First-principles data

At the AM05 level, intermetallic YbPt (Pm-3m) (ε_biax = +2.4% in the (111) plane) shows a Fermi velocity averaged over the Fermi surface of 0.365 10⁵ m/s.

At the rev-vdW-DF2 level, Si (R-3m) (remark: doubtful) shows a Fermi velocity averaged over the Fermi surface of 14.68 10⁵ m/s.

According to rSCAN, intermetallic PdCd (Pm-3m) (using the PdIn cell parameters) (remark: doubtful) has a Fermi velocity averaged over the Fermi surface of 8.215 10⁵ m/s.

According to PBEsol, TiNi2Pt (P4/mmm) (-1.5% biaxial strain in the (001) plane) has a Fermi velocity averaged over the Fermi surface of 2.842 10⁵ m/s, an E_strained − E_unstrained of 7.039 meV per atom and a mean biaxial stress (tension positive) of -5.948 GPa.

At the r²SCAN level, CsCl-type CoSi (-0.8% [001] uniaxial strain) shows a Fermi velocity averaged over the Fermi surface of 2.533 10⁵ m/s, a spin polarisation in the vicinity of the Fermi level of -65.81 %, a maximum spin magnetic moment on a single atom of 0.938 μ_B, an E_strained − E_unstrained of 0.619 meV per atom and a uniaxial stress (tension positive) of -1.941 GPa.

According to r²SCAN, ordered Hf0.5Zr0.5N (P-6m2) (initially P-6m2) (remark: doubtful) has a Fermi velocity averaged over the Fermi surface of 4.726 10⁵ m/s.

At the r²SCAN level, intermetallic WTa (Cmme) (using the WMo cell parameters) (remark: doubtful) shows a Fermi velocity averaged over the Fermi surface of 6.238 10⁵ m/s.

According to AM05, copper tin antimonide (Cu2SnSb) (P-6m2) (using the Ni2SnSb cell parameters) (remark: doubtful) has a Fermi velocity averaged over the Fermi surface of 9.279 10⁵ m/s.

At the GAM level, L10 FeAu (remark: doubtful) shows a Fermi velocity averaged over the Fermi surface of 3.677 10⁵ m/s.

According to PBEsol, Ga (R-3m) (remark: doubtful) has a Fermi velocity averaged over the Fermi surface of 12.76 10⁵ m/s.

According to PBEsol, intermetallic AuNiIn2 (P3m1) (remark: doubtful) has a Fermi velocity averaged over the Fermi surface of 5.436 10⁵ m/s.

According to WC, WRhNi2 (I4/mmm) (-0.5% biaxial strain in the (100) plane) has a Fermi velocity averaged over the Fermi surface of 3.237 10⁵ m/s.

At the HSE06 level, intermetallic Au2CuZn (P4/mmm) (remark: doubtful) shows a Fermi velocity averaged over the Fermi surface of 14.87 10⁵ m/s.

According to HSE06, intermetallic YAgCuSn (F-43m) (remark: doubtful) has a Fermi velocity averaged over the Fermi surface of 9.930 10⁵ m/s.

According to HSE06, intermetallic TaMo (Fd-3m) (remark: doubtful) has a Fermi velocity averaged over the Fermi surface of 7.286 10⁵ m/s.

At the HISS+SOC level, Ag2NiAu (P4/mmm) shows a Fermi velocity averaged over the Fermi surface of 8.381 10⁵ m/s.